DFT results

formula  symmetry  case  expt.  functional  remark  result
Zr5Sb3S  P-31m  neutral S vacancy, 54-atom cell, from the pure elements  -  MACE-MPA-0 (machine-learned potential)  -  E$_{form}$ 2.13 eV
ordered AlAs$_{0.75}$Sb$_{0.25}$  Cm  substitutional Ga impurity at the Al site (site 3 of 6), 1 out of 24  -  r²SCAN+D3(BJ)  -  energy of substitution 0.37 eV
Y$_{4}$ScSb$_{5}$ (100) surface  I4/m  slab thickness = 19.1 Å  -  BEEF-vdW  doubtful: it includes the strain energy of another functional's geometry  surface energy γ 0.79 J/m²
NH$_{4}$At (110) surface  P-43m  slab thickness = 9.2 Å  -  PET-MAD-S 1.6 (machine-learned potential)  -  surface energy γ 0.14 J/m²
MgScPt  -  (001) film, thickness ≈ 8 Å, indices referred to the ordered cell, Hf substituted for the outermost Sc  -  DFT-PBEsol  -  calculated bandgap energy 0.00 eV
RhPCl$_{2}$  -  substitutional Si impurity at the P site in a sheet, 1 out of 9  -  HSE03  doubtful: the cell's symmetry or starting geometry may have kept it from a lower structure  ionisation energy 7.13 eV
CaYPt2  P4/mmm  neutral Ca-on-Y antisite, 32-atom cell  -  DFT-PBEsol  -  density of states N(E) averaged over approximately E$_{F}$ ± 0.4 eV 0.399 states/eV per atom
TiVAs (100) surface  P4/nmm  slab thickness = 8.9 Å  -  SOGGA  doubtful: it includes the strain energy of another functional's geometry  surface energy γ 2.34 J/m²
In6Al5GeP10Sb2  Cm  far pair  -  DFT-HSE06  -  density of states N(E) averaged over approximately E$_{F}$ ± 0.4 eV 0.097 states/eV per atom
Fe$_{3}$Al (triiron aluminide)  Immm  -  -  PET-OMat-S (machine-learned potential)  -  C$_{44}$ 125.3 GPa; Voigt-Reuss-Hill Poisson ratio ν$_{VRH}$ 0.337; polycrystalline longitudinal sound velocity 5.303 km/s; transverse acoustic velocity v$_{T}$ in polycrystalline form 2.631 km/s; elastic Debye temperature θ$_{D}$ 386.8 K
ScZr$_{4}$Se$_{8}$  R-3m  neutral Zr monovacancy (site 2 of 2), periodic cell with 26 atoms  -  DFT-r2SCAN  -  mean outward NN displacement Δr around the defect -0.029 angstrom; maximum host-atom displacement Δr$_{max}$ 0.211 angstrom
HfZrSn2S8  I-4m2  (100) surface, 4.2 Å film  -  DFT-PBEsol  -  electron affinity χ 4.54 eV
AlB$_{2}$P$_{2}$As (100) surface  C2  slab thickness = 10.3 Å  -  DFT (LDA)  -  ionisation energy 4.97 eV
SnZrBr$_{6}$ (11-20) surface  R-3  slab thickness = 17.1 Å  -  DFT-r2SCAN  -  mean NN distance 2.610 angstrom; film thickness (nucleus to nucleus) 17.22 angstrom; min. internuclear distance 2.488 angstrom
FePd$_{3}$Cu (100) surface  Cmcm  slab thickness = 7.8 Å  -  DFT-PBEsol  -  vacuum work function 4.88 eV
CsK2CdF5  Immm  -  -  HSEsol  -  calculated E$_{g}$^dir 6.461 eV
PtTe2  C2/m  Nb substituting for Pt, 1 in 12  -  MACE-MPA-0 (machine-learned potential)  doubtful: it includes the strain energy of another functional's geometry  energy of substitution 0.51 eV
MgCd$_{2}$ZnTe$_{4}$  C2  substitutional I impurity at the Te site (site 1 of 5), 1 out of 16  -  r²SCAN+SOC  doubtful: it includes the strain energy of another functional's geometry  energy of substitution 1.28 eV
ReO3  P6/mmm  -  -  DFT (LDA)  -  density of states N(E) averaged over approximately E$_{F}$ ± 0.2 eV 0.196 states/eV per atom; ⟨v$_{F}$⟩ 7.478 10⁵ m/s
Zr$_{5}$TaRu$_{8}$Ga$_{2}$  P2/m  -  -  PET-OMat-S (machine-learned potential)  -  ΔH$_{f}$ -0.61 eV atom⁻¹
CdAt2  P-3m1  -  -  DFT (LDA)  -  conduction-band effective mass 0.11 m_e
FePt  C2/m  -  FePt (CuAuI type, P4/mmm): ordered moment = 2.8 μB (for Fe, 300 K, ordered, moment parallel to c, neutron diffraction)  r²SCAN-L  -  density of states N(E) averaged over approximately E$_{F}$ ± 0.2 eV 0.671 states/eV per atom; ⟨v$_{F}$⟩ 3.897 10⁵ m/s; degree of spin polarisation around E$_{F}$ -54.95 %; largest local spin magnetic moment μ$_{spin}$ 2.951 μB
K$_{4}$PdAs$_{2}$ (0001) surface  R-3m  slab thickness = 9.2 Å  -  DFT-r2SCAN  -  surface energy γ 0.17 J/m²
Ta$_{2}$Pt (110) surface  I4/mmm  slab thickness = 9.9 Å  -  DFT-PBEsol  -  density of states N(E) averaged over approximately E$_{F}$ ± 0.2 eV 1.046 states/eV per atom
Cu$_{2}$Ga$_{2}$SeTe$_{3}$  C2  substitutional Zn impurity at the Ga site, 1 out of 8  -  r²SCAN+SOC  -  calculated widest band gap in the vicinity of the Fermi level 0.559 eV; calculated energy gap between occupied and unoccupied states 0.000 eV
ordered Hg$_{0.4}$Zn$_{0.6}$Te (010) surface  Cm  slab thickness = 8.8 Å  -  DFT-r2SCAN  -  electron affinity χ 3.77 eV
Y2Ni2Sn  Immm  (010) surface, 11.1 Å film  -  DFT-r2SCAN  -  mean NN distance 2.611 angstrom; film thickness (nucleus to nucleus) 10.22 angstrom; min. internuclear distance 2.196 angstrom
Ba$_{2}$Ag$_{3}$ZnAl$_{4}$  P-4m2  neutral native Ba interstitial, 30-atom host supercell, chemical potentials taken from the elemental phases  -  DFT-r2SCAN  -  E$_{form}$ 2.04 eV
MnFeSi2  P4/mmm  Co substituting for Fe, 1 in 8  -  HSE12s  -  density of states N(E) averaged over approximately E$_{F}$ ± 0.4 eV 0.330 states/eV per atom
alpha-iron disilicide (110) surface  -  slab thickness = 11.4 Å  -  DFT (LDA)  doubtful: it includes the strain energy of another functional's geometry  surface energy γ 2.06 J/m²
MgNb2Ir3  P4/mmm  -  -  DFT (LDA)  doubtful: it includes the strain energy of another functional's geometry  ΔH$_{f}$ -0.49 eV atom⁻¹
AuTe2Cl  Cm  (010) surface, 4.0 Å film  -  DFT-PBEsol  -  surface energy γ 0.35 J/m²